Computed values

| Compound | Case | Method | Remark | Grafting density giving the lowest per-molecule energy (of 2.43, 3.04 and 4.06) [molecules/nm²] |
|---|---|---|---|---|
| bare GaN(10-10) | ordered monolayer of the phosphonic acid C6H2F5O3P (R-PO(OH)2 → RPO3H* + H*, R = pentafluorophenyl, H* on a surface anion) | rev-vdW-DF2 | this kind of calculation missed its lab check; at one density or more, protons moved, so the layer isn't quite the equation's product | 3.04 |